[r2SCAN+rVV10] clean (110) facet of W, full inhibitor layer of isopropanol (bound by iPrOH → C3H7O* + ½ H2), 1.48 nm² slab cell, inhibitor loading 4.0 molecules/nm² (remark: this method missed its lab check on layers' densities and losses): mean reaction energy per molecule = -1.71 eV, ΔE_rxn for re-adsorbing the most weakly bound molecule = -1.18 eV